{"formula": "Ca₃PbF₈", "sg": "Pm3̄m", "case": "Vac_F× defect, 24 atoms per supercell", "xc": "PBE", "average nearest-neighbor outward relaxation at the defect site [Å]": -0.041, "maximum atomic displacement in the host lattice [Å]": 0.323}
{"formula": "Na₃SI", "sg": "Pm3̄m", "xc": "PET-OMAD-S (machine-learned potential)", "ΔHf [eV atom⁻¹]": -1.15}
{"formula": "nevskite (BiSe)", "case": "S_Se defect (site 1 of 3), substituted fraction x = 1/18", "xc": "LDA", "remark": "doubtful: it includes the strain energy of another functional's geometry", "substitution energy E_sub [eV]": -0.07}
{"formula": "beta-GaS", "sg": "P6₃/mmc", "case": "Cd_Ga defect, -2.25% (0001) epitaxial strain, dopant fraction 1/16", "xc": "LDA", "remark": "doubtful: it includes the strain energy of another functional's geometry", "substitution energy E_sub [eV]": 1.61}
{"formula": "ordered Ge₀.₅Si₀.₅O₂ (010) surface", "sg": "Cmmm", "case": "slab thickness = 6.1 Å", "xc": "r2SCAN", "surface energy [J/m2]": 1.03}
{"formula": "Cr", "sg": "Im-3m", "case": "(001) surface, 9.8 Å film", "xc": "PBEsol", "remark": "doubtful", "net magnetic moment μ [μB per atom]": 0.53}
{"formula": "ordered Ta₀.₅Nb₀.₅C (010) surface", "sg": "C2/m", "case": "slab thickness = 7.9 Å", "xc": "PBE", "work function Φ [eV]": 3.90}
{"formula": "Mg₃F₂Br₄", "sg": "I4/mmm", "case": "I_Br defect, substituted fraction x = 1/16", "xc": "HSE06@PBE", "calculated largest eigenvalue gap in the neighborhood of the Fermi level [eV]": 4.165, "calculated HOMO-LUMO gap [eV]": 4.165}
{"formula": "ZrTiSi2", "sg": "Pmc21", "case": "Al substituting for Si (next to 2 Si, 3 Ti and 4 Zr), 1 in 16", "xc": "PBE", "DOS within ~0.4 eV of EF [states/eV per atom]": 0.379}
{"formula": "Sb₂Te₃", "sg": "R3̄m", "case": "two-dimensional structure, 2L", "xc": "PBE+D3", "electron band mass [mₑ]": 0.09}
{"formula": "Ga2Al4SbPAs4", "sg": "C222", "xc": "HSE06@PBE", "calculated bandgap [eV]": 1.64}
{"formula": "Na3BS3", "sg": "C2/c", "xc": "PBEsol", "harmonic average of the effective mass of holes over crystal directions [mₑ]": 1.814}
{"formula": "ordered Sn₀.₂₅Si₀.₂₅Ge₀.₅", "sg": "Pm", "case": "Vac_Sn× defect (site 1 of 3), 24 atoms per supercell", "xc": "PBE", "DOS within ~0.4 eV of EF [states/eV per atom]": 0.281}
{"formula": "Ni₂PI (010) surface", "sg": "Cm", "case": "slab thickness = 3.7 Å", "xc": "PBE", "average distance from each atom to its closest neighbor [Å]": 2.216, "film thickness measured between the outermost atomic centers [Å]": 2.864, "minimum nearest-neighbour distance [Å]": 2.119}
{"formula": "GaAlAsBi (112̄0) surface", "sg": "R3m", "case": "slab thickness = 6.5 Å", "xc": "PBE+D3(BJ)", "work function Φ [eV]": 4.56}
{"formula": "ordered Hf₀.₅Ti₀.₅N (100) surface", "sg": "P4/nmm", "case": "slab thickness = 7.8 Å", "xc": "PBE", "average distance from each atom to its closest neighbor [Å]": 2.093, "film thickness measured between the outermost atomic centers [Å]": 6.219, "minimum nearest-neighbour distance [Å]": 2.019}
{"formula": "CsK₃Ag₂SbBi", "sg": "Pm", "xc": "r2SCAN+rVV10", "remark": "doubtful: it includes the strain energy of another functional's geometry", "ΔHf [eV atom⁻¹]": -0.42}
{"formula": "ordered SrZr₀.₅Ti₀.₅O₃ (100) surface", "sg": "I4/m", "case": "slab thickness = 5.6 Å", "xc": "r2SCAN+D3(BJ)-ATM", "electron affinity (EA) [eV]": 1.59}
{"formula": "Ba2HfZrO6", "sg": "P4/mmm", "case": "neutral O vacancy (next to 2 Zr), 30-atom cell, from the pure elements", "xc": "SevenNet-0 (machine-learned potential)", "energy of formation [eV]": 6.62}
{"formula": "TiTaRu₂", "sg": "P4/mmm", "case": "Ru_Ta× defect, 32-atom supercell, referenced to the pure elements", "xc": "r2SCAN", "remark": "doubtful: it includes the strain energy of another functional's geometry", "energy of formation [eV]": 0.14}
{"formula": "WMo", "sg": "P4/mmm", "case": "(110) surface, 6.7 Å film", "xc": "WC", "work function Φ [eV]": 4.65}
{"formula": "Pt2GeSi", "sg": "Pm", "case": "Pd substituting for Pt (site 2 of 8), 1 in 16", "xc": "r2SCAN", "remark": "doubtful: it includes the strain energy of another functional's geometry", "substitution energy E_sub [eV]": 0.09}
{"formula": "Nb4AsN3", "sg": "C2", "xc": "r2SCAN", "mean bond length at the N site for 6-fold coordination [Å]": 2.326, "mean bond length at the As site for 6-fold coordination [Å]": 2.438}
{"formula": "WMo3Se3S3Te2", "sg": "Pm", "case": "neutral Se vacancy (site 3 of 3), 24-atom cell, from the pure elements", "xc": "r2SCAN+rVV10", "remark": "doubtful: it includes the strain energy of another functional's geometry", "energy of formation [eV]": 3.10}